surface reaction CH$_3$CH(CH$_3$)OH_ads → CH$_3$CH(CH$_3$)O_ads + H_ads on Ru(0001) with 9.8 × 10¹⁴ cm⁻² of preadsorbed CO, 1.02 nm² cell
functional: harmonic transition-state theory on optB88-vdW//rev-vdW-DF2
remark: the same calculation in rev-vdW-DF2 missed its lab check on clean surfaces' barriers; the barrier may be too high, as the path starts above the reactants' lowest state; may be too fast, as any rise to the separated fragments isn't counted
log10 k$_{fwd}$ (s⁻¹) at 200 °C: 3.1
log10 k$_{fwd}$ (s⁻¹) at 300 °C: 4.7
log10 k$_{fwd}$ (s⁻¹) at 400 °C: 5.9

a-In–Ga–Zn–O with cation ratio In:Ga:Zn = 2:3:1, O atom (neighbours Zn at 1.93 Å (which has 4 O), In at 2.08 Å (4 O), In at 2.10 Å (5 O); 2.38 Å from the defect) at an O vacancy holding two H (charge 0; as two H on metals; the missing O was bonded to 2 In and 1 Ga; nearest metals Ga at 1.8 Å, In at 2.1 Å, In at 2.5 Å, Ga at 3.0 Å and Zn at 3.0 Å)
functional: HSE06 ΔSCF on r2SCAN geometries
remark: not checked against measurements; a learned potential made the glass
O 1s chemical shift in binding energy, referenced to the average of all O sites in the defect-free film: 0.00 eV

tetragonal HfSiO$_4$ (hafnium silicate) (space group I4$_1$/amd, #141), vacancy–Ti complex ($\mathrm{V_{Si}}$–$\mathrm{Ti_{Hf}}$), charge -3, spin 1/2, about Cs symmetry, nucleus: O with 2 Hf at 1.92 to 1.97 Å, 2.6 Å from the atom with the most spin
functional: HSE06
p-orbital spin population in the atom's PAW sphere: 0.015 electrons

cubic Ru1 Ti1 (space group Pm$\bar{3}$m, #221), vacancy-assisted Re migration, on Ti's site, paired with a vacancy of Ti
functional: r2SCAN
remark: not checked against measurements; may not be converged with the cell's size
solute–vacancy binding enthalpy at 0 K (positive when the pair is bound): 0.42 eV

amorphous In-Zn-O with In:Zn = 2:1, O atom (bonded to 4 In and 1 Zn; to 4 In without the defect; 3.98 Å from the defect) at interstitial H (charge -1; as a hydroxyl; nearest metals Zn at 2.5 Å, Zn at 2.7 Å, In at 2.7 Å, In at 3.0 Å and In at 3.0 Å)
functional: HSE06 on r2SCAN geometries
remark: such values missed their lab check; a learned potential made the glass; the structure isn't a minimum in HSE06; it may ionize in a larger cell; metals trap two of the electrons, and in HSE06 such forms are almost never as stable as charge +1; includes a lasting rearrangement of the glass
¹⁷O NMR quadrupolar coupling parameter C_Q: 1.70 MHz

product complex formed when Nb(N(CH$_3$)$_2$)5 is protonolyzed by HCOOH in the gas phase to Nb(N(CH$_3$)$_2$)4(HCOO) and HN(CH$_3$)$_2$, singlet
functional: ωB97X-D3(BJ)
entropy change from the isolated reactants at 298 K and 1 bar: -190.0 J/(mol K)
total Hirshfeld charge of the reactant 1 fragment: 0.24 e

zircon (ZrSiO$_4$), oxygen divacancy ($\mathrm{V_{O}}$–$\mathrm{V_{O}}$), charge -2, atom: Si with 3 O at 1.70 to 1.71 Å, 1.3 Å from the defect
functional: HSE06 ΔSCF on r2SCAN geometries
remark: such values missed their lab check; the frozen core may make Si's shifts 10 to 20% too large
Si 2p core-level shift relative to the perfect crystal: -2.02 eV

intermediate of the gas-phase ligand exchange MoO2F2 + Al(N(CH3)2)3 → MoO2(N(CH3)2)F + Al(N(CH3)2)2F, singlet, with both the old and the new bonds
functional: PBE0-D3(BJ)//ωB97X-D3(BJ)
remark: not checked against measurements
relative enthalpy ΔH at 298 K (isolated reactants taken as zero): -176.5 kJ/mol

amorphous Ga-Zn-O with Ga:Zn = 1:5, O atom (of those within 4 Å) whose 1s level changes most at an O vacancy (charge 0)
functional: LAK on r2SCAN geometries
remark: such values missed their lab check; a learned potential made the glass; some sites include a lasting rearrangement of the glass
size of the quadrupole coupling C_Q of ¹⁷O, mean over the 3 sites where it's bonded to 3 Zn: 3.75 MHz
size of the quadrupole coupling C_Q of ¹⁷O, mean over the 9 sites where it's bonded to 4 Zn: 2.66 MHz

protonolysis reaction SnCl$_3$F(g) + HF(g) → SnCl$_2$F$_2$(g) + HCl(g)
functional: ωB97X-D3(BJ)
length of the reacting Sn–Cl bond in the first reactant: 2.27 angstrom
Mayer bond index for the Sn-Cl bond that reacts in the first reactant: 1.06
Hirshfeld charge of Sn in the first reactant: 0.65 e
r(H-F) for the reacting bond of reactant 2: 0.93 angstrom
Mayer bond order of the reacting H-F bond in the second reactant: 0.97

reaction of water with Ge(OH)F$_2$-OSiH$_3$ (SiGe oxide cluster model) that breaks the Ge–O bond in aqueous solution, 3 further explicit waters, in pure water, associative path
functional: ωB97M-V/SMD//B3LYP-D4
remark: this method missed its lab check; no saddle was found, so a constrained structure stands in for it; in ωB97M-V/SMD it lies below a neighboring minimum, so is no barrier from that side
ΔG$_{TS1}$ relative to the sum of the isolated reactants (Ge–O bond making, T = 25 °C): 17.3 kJ/mol

2×2 Si(111) (adatoms plus rest atoms), clean, etch step ClF3(g) → ClF2 (on 1 Si) + F (on 1 Si) (ClF3 breaking its Cl-F bond), 1.54 nm² cell
functional: r2SCAN+rVV10
remark: not checked against measurements; no saddle was found
E$_a$ from the initial state of the path: 0.00 eV

rock-salt ZnS doped with 50 at.% Mg (cation basis), stress-free, one quasi-random Zn24Mg24S48 cell
functional: LDA
remark: the same calculation in r2SCAN+rVV10 missed its lab check
E − E$_{wz}$: 194.6 meV per formula unit

elementary step CH$_3$* → CH$_2$* + H* on the Si-precovered (15.8 per nm²) Si-terminated PtSi(011) surface, axes b < a < c, 1.58 nm² cell
functional: harmonic transition-state theory on RPBE//rev-vdW-DF2
remark: the surface itself rearranges; the layer rearranges into a lower form than its reference; an adsorbed state may be short-lived; the barrier may be too high, as the path starts above the reactants' lowest state; the search may have missed a lower arrangement of the layer
log₁₀(k_−1/s⁻¹), reverse step, per site with θ = 1 for each reacting adsorbate, T = 300 °C: -2.7

rutile germanium dioxide, Si–As complex ($\mathrm{Si_{Ge}}$–$\mathrm{As_{Ge}}$), charge 0, spin 1/2, about C2v symmetry
functional: PBEsol on HSE06 geometries
remark: this charge is never the stable one
summed spin population Σρ(As): 0.24 electrons
summed spin population Σρ(Ge): 0.12 electrons
summed spin population Σρ(O): 0.64 electrons
summed spin population Σρ(Si): 0.01 electrons

orthorhombic MoN (molybdenum mononitride) (space group Pnma, #62), vacancy-assisted vanadium migration, on Mo's site, paired with a vacancy of Mo, axes b < c < a
functional: RPBE on r2SCAN geometries
remark: not checked against measurements; the perfect host can distort, which makes this less sure
solute–vacancy binding enthalpy at 0 K (positive when the pair is bound): -0.04 eV

solution-phase equilibrium [Cu(C$_3$H$_4$N$_2$)$_2$(H$_2$O)$_4$]²⁺ ⇌ [Cu(C$_3$H$_4$N$_2$)$_2$(OH)(H$_2$O)$_2$]⁺ + H⁺ + H$_2$O (solvent: water), ligand, in any protonation state: imidazole
functional: r2SCAN-D4/SMD//B3LYP-D4 with no outer waters and a literature proton hydration energy
remark: the same calculation in ωB97M-V/SMD missed its lab check; the method's mean absolute error on like measurements is 4.0 log units
acid dissociation exponent at 25 °C: 5.4

adsorbate-free Mo (110) facet, surface Mo atom (bonded to H and 10 Mo, and to B of the adsorbate; 0.1 Å above the adsorbate-free surface's top heavy atom; one of 2 alike) beside the adsorbed product of the step B2H6 → H* + B2H5* (B2H6 dissociates at its B-H bond), coverage 0.89 per nm²
functional: r2SCAN on r2SCAN+rVV10 geometries
remark: the product may have lower forms
net Bader charge of the molybdenum atom in the ground state: 0.18 e
QTAIM charge of Mo in the presence of the core hole, including the hole's charge: -0.28 e
peak-to-peak variation of the initial-state molybdenum 3d5/2 shift among like atoms: 0.07 eV

aqueous conversion of [Cu(C10H8N2)(H2O)4]²⁺ (octahedral, doublet, ligand bound by 2 ring N) to [Cu(C10H8N2)(H2O)3]²⁺ (square pyramidal, doublet, ligand bound by 2 ring N), balanced by liquid water; ligand, in any protonation state: 2,2′-bipyridine
functional: r2SCAN-D4/SMD//B3LYP-D4 with no outer waters
remark: not checked against measurements
standard ΔG at 25 °C: 4.2 kJ/mol

the second transition state in the aqueous oxidation of the Si-Si bond of Si(SiH3)(OH)2-SiH3 (a cluster model of silicon) by HO2⁻, 2 further explicit waters, etchant at 1 mol/L, multistep oxidation; at this point: Si-O forms, Si-Si breaks, O-O breaks and H transfer
functional: B3LYP-D4/C-PCM
Si-Si bond distance (bond to the leaving group): 2.500 angstrom
imaginary frequency (absolute value): 262 1/cm

AlAs (aluminum arsenide), H–C complex ($\mathrm{H_{i}}$–$\mathrm{C_{As}}$), charge 0, C3v symmetry, local vibrational mode: the 2nd highest of 9, 2-fold degenerate
functional: r2SCAN
fraction of the mode's kinetic energy localized on the defect's C atom: 0.59
fraction of the mode's kinetic energy localized on the defect's H atom: 0.33
KE(Al)/KE(mode) for Al at 2.02 Å from defect C (maximum over 3 such atoms): 0.03
mode kinetic energy fraction on Al at 2.02 Å from the defect C atom (2nd highest value among 3 such neighbors): 0.03
kinetic energy distribution (KED) fraction for the 3rd most contributing of 3 Al atoms located 2.02 Å from the defect C: 0.03

amorphous In-Zn-O with In:Zn = 1:2, O atom (neighbours Zn at 1.91 Å (which has 4 O), Zn at 2.00 Å (5 O), In at 2.11 Å (6 O), Zn at 2.40 Å (5 O)), defect-free, quenched sample 3, 1 eV broadening, energy scale calibrated to ZnO's measured peak
functional: r2SCAN with a full core hole
remark: such values missed their lab check; a learned potential made the glass
O K-edge absorption onset at a cross section of 0.25 Mb: 531.88 eV
centre of gravity of the oxygen K-edge X-ray absorption spectrum over 528–548 eV: 538.31 eV
energy position of peak 1 of 2 in the O K-edge X-ray absorption near-edge structure: 534.2 eV
photon energy of O K-edge absorption peak 2 of 2: 539.6 eV

amorphous Ga-Zn-O with Ga:Zn = 5:1, Ga atom (neighbours O at 1.88, 1.92, 1.93 and 1.98 Å; H at 1.66 Å; nearest metal Ga at 2.80 Å; 1.66 Å from the defect) at interstitial H (charge -1; as H on metal; nearest metals Ga at 1.7 Å, Ga at 1.9 Å, Ga at 2.7 Å, Ga at 3.3 Å and Ga at 3.4 Å)
functional: r2SCAN ΔSCF
remark: not checked against measurements; a learned potential made the glass; usually not the lowest form at this charge; without the cell's charged background, about 0.2 eV higher per unit of positive charge
Ga 2p chemical shift in binding energy, referenced to the average of all Ga sites in the defect-free film: -0.31 eV

HfZrO4 (space group Pc), C on O's site next to Mg on Hf's site, polar orthorhombic phase, Hf and Zr in alternate (001) planes, charge -2, at a 3-fold site of O, C1 symmetry
functional: RPBE at r2SCAN's lattice
d(C–O) at the defect: 1.522 angstrom

tetragonal Al1 In1 P2 (space group P$\bar{4}$m2, #115), substitutional Sr on the Al site ($\mathrm{Sr_{Al}}$)
functional: DD-RSH-CAM
remark: this method missed its lab check on levels
ZPL (e⁻ capture at q = 0): 1.92 eV
relaxation energy E$_{rel}$ (electron capture, initial charge 0): 0.30 eV
mean phonon energy of the q → q − 1 electron-capture transition with q = 0: 22 meV
HR factor S, lower limit (e⁻ capture, charge state 0): 13.6
classical electron capture barrier for charge state 0: 2.15 eV
E$_{em}$ (radiative e⁻ capture, initial charge 0): 1.62 eV

β-Si$_3$N$_4$(0001) (NH$_2$: 6.0/nm², NH: 6.0/nm²), reaction N-H* + BMe3 → N-BMe2* + CH4 (first ligand exchange), 1.50 nm² cell
functional: rev-vdW-DF2//r2SCAN+rVV10
remark: not checked against measurements
ΔE$_{ads}$ of the pre-reaction complex (negative when bound): -0.82 eV
energy of the separated products relative to the separated reactants: -1.39 eV
relative energy of the adsorbed product state before desorption (separated reactants = 0): -1.50 eV
volatile by-product desorption energy: 0.11 eV

a-In–Ga–Zn–O with cation ratio In:Ga:Zn = 3:2:1, O atom (bonded to 2 In, 1 Ga and 1 Zn; 3.66 Å from the defect) at interstitial H (charge +1; as a hydroxyl; nearest metals Zn at 2.3 Å, Ga at 2.4 Å, In at 2.6 Å, Ga at 3.0 Å and In at 3.0 Å)
functional: r2SCAN
remark: such values missed their lab check; a learned potential made the glass
¹⁷O NMR quadrupolar coupling parameter C_Q: -2.56 MHz
EFG tensor asymmetry: 0.67

free-standing (101) slab of tetragonal (P42/nmc) Hf$_{0.5}$Zr$_{0.5}$O$_2$ with 6 cation layers, indexed on a 3.6 × 3.6 × 5.2 Å cell, Hf and Zr in alternate planes, bare, doped with 2 Sm for Hf and 1 O vacancy per 45 Å² cell, dopants in the middle layers
functional: r2SCAN on r2SCAN+rVV10 geometries
remark: not checked against measurements; the doped film is only metastable; includes a rearrangement of a face
solution energy of Sm taking up bixbyite Sm$_2$O$_3$ and giving off monoclinic HfO$_2$: -0.189 eV per Sm
magnitude of the change in the vacuum-level step ΔE$_{vac}$ due to doping: 0.49 eV

free-standing (001) slab of monoclinic (P21/c) ZrO$_2$ with 6 cation layers, 2×1 cell, bare, doped with 1 Al for Zr and 1 F for O per 54 Å² cell, dopants in the second cation layer
functional: r2SCAN on r2SCAN+rVV10 geometries
remark: the same calculation in r2SCAN+rVV10 missed its lab check
segregation energy E$_{seg}$ relative to the slab centre (negative = favourable): -0.609 eV per Al

rhombohedral lanthanum aluminate, substitutional Ni on the Al site ($\mathrm{Ni_{Al}}$), net spin 0 μB at charge +1 and 1 μB at charge 0
functional: r2SCAN
remark: such values missed their lab check
emission FWHM at 0 K for electron capture in charge state +1: 0.53 eV

the second transition state in the aqueous cleavage of the Hf-N bond of HfF3-NH2 (a cluster model of the oxidised surface of a nitride of Hf) by HF, 3 further explicit waters, etchant at 1 mol/L, a path on which the metal first binds the new group; at this point: Hf-N breaks
functional: ωB97M-V/SMD//B3LYP-D4
WBI of the Hf–N bond to the leaving group: 0.12
intrinsic atomic orbital (IAO) charge on the Hf center: 1.88 e
leaving N atom charge (IAO): -0.85 e

monoclinic InGaZnO$_4$ (IGZO) (space group P2/m, #10), oxygen divacancy ($\mathrm{V_{O}}$–$\mathrm{V_{O}}$), Ga and Zn ordered in rows, charge +1, spin 1/2, on the O site with 3 In and 1 Zn at a mean 2.12 Å and the O site with 3 In and 1 Zn at a mean 2.12 Å, about C2h symmetry, nucleus: In with 4 O at 2.17 to 2.26 Å, 3.3 Å from the atom with the most spin, mean of 2 alike
functional: HSE06
remark: this charge is never the stable one; the isotropic part lacks core polarization
smallest-magnitude principal value of the ¹¹⁵In hyperfine tensor: -257 MHz
indium-115 hyperfine tensor eigenvalue with the second-largest absolute value: -346 MHz
largest-magnitude principal value of the ¹¹⁵In hyperfine tensor: -351 MHz